Calculated properties

r2SCAN+rVV10 with HSE06 band edges gives Ta at an interstitial site (Ta(i)) in trigonal Te (remark: an unsure finite-size correction; a lower state may be missing; spin-orbit coupling matters here, and is left out; less sure for a partly filled d or f shell; a charge may not be stable; this method missed its lab check) a transition level ε(0/1−) measured from the VBM of 0.51 eV and a transition level ε(0/1−) measured down from the CBM of 0.11 eV.
PBE0-D3(BJ)//ωB97X-D3(BJ) gives gaseous IrCl(OH)⁺ (singlet, cation of: chloro(hydroxo)iridium) (remark: a ground state's spin is unsure) an E(triplet) − E(singlet) of 0.02 eV and an electronic spin-state splitting (quintet minus singlet) of -0.07 eV.
RPBE gives P substituting for Al at the (211) twin boundary in θ-CuAl2 (1.36 solute atoms/nm²) (remark: not checked against measurements; may include another fault beside the boundary) a most-stable-site segregation energy, bulk CuAl2 same-site reference, negative when bound of -0.29 eV.
r2SCAN with semicore states gives an O atom (bonded to 2 In and 1 Ga at 1.82 to 2.23 Å) in low-density amorphous structure of InGaZnO4 at 5.24 grams per cubic centimetre (quenched, defect-free, sample ID 3) (remark: such values missed their lab check; a learned potential made the glass; the sign means little, as η is near 1) a ¹⁷O QCC (C_Q) of 4.60 MHz.
optB88-vdW//rev-vdW-DF2 predicts that the surface reaction MoF5(ads) + SiI3(ads) → MoF4(ads) + SiFI3(ads) on Si-terminated tetragonal MoSi2(112) (remark: the same calculation in rev-vdW-DF2 missed its lab check; only an estimate, as no saddle converged) has a ΔE‡ from the separately adsorbed reactants of 2.62 eV.
one-shot HSE06 on r2SCAN+rVV10 orbitals and geometries gives the 3-cation-layer free-standing (001) slab of α-PbO2-structured GeO2 (Pbcn) (indexing cell: 4.3 × 5.3 × 4.8 Å, adsorbates: none) (remark: not checked against measurements; it may have no barrier to the lower form; only metastable; the k-mesh can miss a band edge) an ionization energy averaged over both surfaces of 8.72 eV, an average electron affinity (EA) of the top and bottom surfaces of 4.87 eV and a calculated E_g (counting any surface states) of 3.9 eV.
transition-state theory on rev-vdW-DF2//r2SCAN+rVV10 predicts that AlCl3 adsorbed on a-Si3N4 with 4.3 NH2/nm² and 4.3 NH/nm² (1.16 nm² supercell) (remark: not checked against measurements; one patch of a glass that a learned potential made; the slab has a lower form) has an activation energy for molecular desorption from the Arrhenius equation at 250 °C of 2.22 eV, a log10 k_des (k_des in s⁻¹) for desorption of the intact molecule at 150 °C of -9.4, a log10 k_des (k_des in s⁻¹) for desorption of the intact molecule at 250 °C of -4.4, a log10 k_des (k_des in s⁻¹) for desorption of the intact molecule at 350 °C of -0.9 and a log10 k_des (k_des in s⁻¹) for desorption of the intact molecule at 450 °C of 1.5.
rev-vdW-DF2 predicts that the band of the Si-H stretch of SiH2 bonded to C and Ge (2 modes per cell) at the reacting site after the step SiH3CH3(g) → SiH2CH3* + H* (at the two atoms of one dimer (bare Ge and bare Ge)) on otherwise H-terminated Si(001)-2×1 (cell area 2.4 nm²) (remark: not checked against measurements; the product may have lower forms) has an IR intensity per cell with the field normal to the surface of 33 km/mol.
HSE06 gives antisite Si on the Hf sublattice (Si(Hf)) in hafnon (HfSiO4) (lowest-energy configuration for each charge state) (remark: the supercell may bias an open shell's anisotropy; not checked against measurements) an ε(-1/-2) − E_VBM at ΔV/V = -1.5% (hydrostatic) of 5.552 eV, an ε(-1/-2) − E_VBM at ΔV/V = +1.5% (hydrostatic) of 5.210 eV, a (-1/-2) charge transition level above the VBM at -1% strain under uniaxial stress along [100], most favorable defect orientation of 5.484 eV and a (-1/-2) charge transition level above the VBM at +1% strain under uniaxial stress along [100], most favorable defect orientation of 5.322 eV.
r²SCAN predicts that an O atom (bonded to 2 Ga and 1 Zn; 3.67 Å from the defect) at an O vacancy holding one H (charge -1; as H on metal; the missing O was bonded to 3 Ga; nearest metals Ga at 1.3 Å, Ga at 2.0 Å, Ga at 2.4 Å, Ga at 3.0 Å and Ga at 3.5 Å) in amorphous Ga-Zn mixed oxide with a molar Ga-to-Zn ratio of 5:1 (remark: not checked against measurements; a learned potential made the glass; metals trap two of the electrons, and in HSE06 such forms are almost never as stable as charge +1; without the cell's charged background, about 0.2 eV higher per unit of positive charge; with the core hole its sign may differ) has an O 1s binding energy shift without final-state effects, relative to the O average in the defect-free film of -0.80 eV and an O 1s BE shift (initial state only, same atom, defective minus pristine) of 0.14 eV.
HISS gives the O-site Cl dopant in amorphous InGaZnO (In/Ga/Zn = 1/1/2) (O site, original bond lengths Ga–O 1.90 Å, Zn–O 2.08 and 2.25 Å, In–O 2.09 Å, E_F at the CBM, referenced to ½Cl2 and ½O2) (remark: a learned potential made the glass; not checked against measurements; one site in one model; includes a lasting rearrangement of the glass) an energy of formation for charge state -1 of 2.88 eV.
DD-PBE0 on HSE06 geometries gives Mg on Ga's site next to a vacancy of N in wurtzite GaN [P63mc] (charge +1, spin 1/2, about Cs symmetry, nucleus: Mg with 3 N at 1.99 to 2.01 Å, part of the defect, 3.44 Å from the atom with the most spin) (remark: this charge is never the stable one) a ²⁵Mg quadrupolar coupling constant C_Q of 26.2 MHz and a ∫(ρ↑ − ρ↓) dV over the atom's Voronoi cell of 0.118 electrons.
rev-vdW-DF2//r2SCAN+rVV10 gives HBr-adsorbed AlN(10-10) (surface density 2.2 HBr nm⁻², no preadsorbed species) (0.93 nm² surface cell) a vacuum level shift relative to the unmodified surface, referenced to the electrostatic potential deep in the slab of 0.90 eV.
PW6B95-D3(BJ)//ωB97X-D3(BJ) predicts that the gas-phase oxidative addition PtCl2(CO) + CH3OH → PtH(CH3O)Cl2(CO) (remark: the same calculation in ωB97M-V missed its lab check on activation energies) has a H(TS) − H(separated reactants) at 298 K on the singlet (S = 0) surface of 73.8 kJ/mol.
r²SCAN predicts that an O atom (bonded to 2 In and 2 Zn at 2.01 to 2.18 Å) in amorphous phase of In-Ga-Zn-O with 1:1:4 cation stoichiometry (quenched, defect-free, sample ID 2) (remark: such values missed their lab check; a learned potential made the glass) has a ¹⁷O QCC (C_Q) of -2.89 MHz and a quadrupolar asymmetry of 0.34.
ωB97X-D3(BJ) predicts that gaseous HfCl2(OEt)⁺ (singlet, cation of: dichloro(ethoxo)hafnium) has a Hf–Cl distance (center to ligand) of 2.280 Å, a Hf–O separation of 1.830 Å, a bond angle ∠(Cl–Hf–Cl) of 112 deg and a Cl–Hf–O interatomic angle of 110 deg.
PBEsol ΔSCF on r2SCAN+rVV10 geometries predicts that an F atom (bonded to Xe, and to Hf of the surface) of intact adsorbed XeF2 on hydroxylated monoclinic HfO2(-111) surface (2.3 terminal OH/nm², 2.3 bridging OH/nm²) (surface coverage 0.76 nm⁻²) (remark: its lab check passed, but had no case like this; at best metastable, as a reacted form is lower; less sure, as electrons probably drifted into a level that the hole pulls down) has an E_B(F 1s) (adsorbate-free surface E_vac = 0, calibrated to one experimental line) of 690.57 eV.
r²SCAN gives the recoil ejection of Cu from the surface of uncovered Cu(110) substrate (kick along the outward normal to the Cu atom, which has 7 Cu-Cu bonds to the surface and is outermost, 0.72 nm² cell at 0 K) (remark: this method missed its lab check on differences between elements' cohesive energies) an energy required to fully detach neutral Cu without re-optimisation of any atomic positions of 4.24 eV.
ωB97X-D3(BJ) gives gaseous Cr(PF3)2⁻ (sextet, anion of: bis(trifluorophosphine)chromium) a Cr–P distance (center to ligand) of 2.271 Å and a bond angle ∠(P–Cr–P) of 83 deg.
HISS gives an O vacancy near the interface of amorphous ZrO2 on amorphous Al2O3 (3.1 Å into the amorphous Al2O3 from interface 2, at a site bonded to 3 Al) (remark: one site in one model; a metastable level in HSE06; the same calculation in HSE06 missed its lab check) an E_t − E_v (+1/0), a-ZrO2 of 4.33 eV.
PBE0-D3(BJ)/SMD//B3LYP-D4 with no outer waters predicts that the reaction [Pt(H2O)4]²⁺ + C2H2N3⁻ ⇌ [Pt(C2H3N3)(OH)(H2O)2]⁺ + H2O in aqueous solution (ligand, in any protonation state: 1,2,4-triazole) (remark: the same calculation in ωB97M-V/SMD missed its lab check; the method's mean absolute error on like measurements is 8.8 log units) has a log10 K_assoc at T = 25 °C of 29.8.
TASK on r2SCAN geometries predicts that heavily doped InP (F-43m) with 1.56% substitution of In by Be ([Be] = 3.1×10²⁰ cm⁻³) (periodic dopant array, charge state q = 0, cell fixed to the undoped r2SCAN+rVV10 lattice, no SOC) (remark: not checked against measurements) has an E_VBM − E_F of 0.113 eV and an E_C − E_F of 1.925 eV.
r2SCAN+rVV10 predicts that wurtzite GaN with In on 8.33% of the cation sites ((0001) film at -1% biaxial strain, one quasi-random Ga44In4N48 cell) (remark: this method missed its lab check) has a high-frequency relative permittivity ε_∞ perpendicular to c of 5.47 and an ε∞ (E ∥ c) of 5.72.
PBE0-D3(BJ)//ωB97X-D3(BJ) predicts that the gas-phase electron-impact dissociative ionization e + HfClBr2 → HfBr2⁺ + Cl + 2e (remark: not checked against measurements) has a thermodynamic threshold (T = 0 K) of 12.52 eV.